cubic wolfram (W) (Im3̄m), interstitial Cl at the 1/2⟨111⟩ screw dislocation, dislocation with b = 1/2⟨111⟩ lying along ⟨111⟩, defect–image distance 8.2 Å along the line; GGA-PBEsol; dNN(Cl) at the dislocation core: 2.25 angstrom; Löwdin Q(Cl), core site: 0.61 e; core-centre distance of the minimum-energy site: 1.4 angstrom; ΔV/V (Voronoi) of its most favorable site in the clean core: 2.8 %